Compound	Symmetry	System	Functional	Result
Ba<sub>2</sub>SrSi<sub>4</sub>	#136	(111) surface plane	DFT-r2SCAN	r²SCAN adsorption energy E<sub>ads</sub> of molecularly adsorbed NH<sub>3</sub> -0.78 eV
orthorhombic Nd₇B₈C₈TeSeS₃	Aea2	-	r2SCAN+rVV10	density 5.88 g cm⁻³; energy above the lowest-energy combination of other phases 16 meV per atom; DOS at E<sub>F</sub> 0.12 per eV per atom